According to DFT (LDA), B1 MgO with 4 substitutional Sr on the Mg sublattice per 16-formula-unit supercell (one quasi-random cell, stress-free, space group Cm, pseudocubic axes a ≤ b ≤ c, single domain at 0 K and fixed strain) (remark: the same calculation in r2SCAN+rVV10 missed its lab check; a very soft mode makes the permittivity uncertain along one axis; the cell is polar, so this may be a frozen ferroelectric's response; r2SCAN+rVV10 misses the rise in permittivity seen in real (Be,Mg)O films) has a min. principal dielectric constant (static) of 22.0, an intermediate principal static relative permittivity of 39.0 and a maximum static dielectric eigenvalue ε_max of 169.